We ran optB88-vdW//rev-vdW-DF2 on the reaction chd* → cyclo[CH2CHCHCHCHCH]* + H* on Rh(211) (chd: 1,3-cyclohexadiene) (remark: not checked against measurements) and found that its reaction energy (each species adsorbed separately) is -0.24 eV.
We ran CCSD(T)//ωB97X-D3(BJ) on gaseous HSO2 (name: hydridodioxosulfur) (remark: not checked against measurements) and found that its vertical ionization energy is 10.43 eV, its adiabatic ionization energy (the cation is rearranged) is 7.86 eV, its vertical electron affinity is 2.01 eV and its anion vertical detachment energy is 2.88 eV.